Task: estimate the r²SCAN result for Fe2TeSeS2 in Pm.
Answer: density of states within about 0.4 eV of the Fermi level 0.321 states/eV per atom and energy of mixing from FeSeS and FeTeS in the P2/m structure 13.42 meV/atom

Q: What does rSCAN give for Pd₃Sb₂S₂ in I2₁3?
A: The density of states within about 0.4 eV of the Fermi level is 0.269 states/eV per atom.

Task: estimate the GGA-PBEsol result for a tungsten-for-niobium substitution (WNb) (site 1 of 2) in NbMo₃N₄ in P3m1 (W doping level: 16.7%).
Answer: density of states within about 0.4 eV of the Fermi level 0.369 states/eV per atom

Task: estimate the r²SCAN result for Al₈Ge in I4/mmm (remark: doubtful).
Answer: density of states within about 0.4 eV of the Fermi level 0.416 states/eV per atom

Q: What does OFR2 give for a tantalum-for-platinum substitution (TaPt) in Pt₂Al₃ in P3̄m1 (site fraction 1/18)?
A: The density of states within about 0.4 eV of the Fermi level is 0.283 states/eV per atom.

Task: estimate the GGA-PBEsol result for a niobium-for-cobalt substitution (NbCo) (6-fold site) in Hf₄Co₇Ge₆ in Im3̄m (site fraction 1/14).
Answer: density of states within about 0.4 eV of the Fermi level 0.522 states/eV per atom

Q: What does vdW-DF-cx give for MoVPt₂Se₈ in P2?
A: The density of states within about 0.4 eV of the Fermi level is 0.386 states/eV per atom, the spin polarisation near the Fermi level is -11.44 % and the largest spin moment on one atom is 1.082 μB.

Task: estimate the r²SCAN result for an iron-for-nickel substitution (FeNi) in CaNi₂Cu₄ in I4/mmm (site fraction 1/8).
Answer: density of states within about 0.4 eV of the Fermi level 0.551 states/eV per atom, spin polarisation near the Fermi level -18.86 %, net spin moment of the cell 3.944 μB and largest spin moment on one atom 3.081 μB

Task: estimate the LDA result for Bi substituting for Sb in InAlPSb in P3m1 (25% Bi).
Answer: density of states within about 0.4 eV of the Fermi level 0.161 states/eV per atom

Q: What does mBEEF give for a cadmium-for-aluminum substitution (CdAl) (next to 6 Al and 6 Rh) in Rh₂Al₅ in P6₃/mmc (site fraction 1/20)?
A: The density of states within about 0.4 eV of the Fermi level is 0.238 states/eV per atom.

Q: What does mBEEF give for a sulfur-for-iodine substitution (SI) (5-fold site) in Ba₄PoI₄ in C2/m (site fraction 1/12)?
A: The density of states within about 0.4 eV of the Fermi level is 0.433 states/eV per atom.

Q: What does HSE give for Pd substituting for Ni in Sc3NiZn2 in C2/m (1 in 4)?
A: The density of states within about 0.4 eV of the Fermi level is 0.516 states/eV per atom.